Task: estimate the DFT (r2SCAN) result for ScAg$_7$ (Fm$\bar{3}$m).
Answer: N(E$_F$) 0.29 per eV per atom